Crystal; Symmetry; Case; Theory; Mean density of states in a window of roughly ±0.2 eV centred on E_F [states/eV per atom]
(001) Pt5Cu6Zn surface; Immm; 5.7 Å thick; hybrid DFT (HSE06); 0.309
(110) MgPd2Cu surface; Fm-3m; 6.4 Å thick; DFT (PBEsol); 0.333
(100) Ag2CuSbSe4 surface; I-42m; 8.6 Å thick; rev-vdW-DF2; 0.528
Ni3GeSi; P-6m2; -; mBEEF; 0.424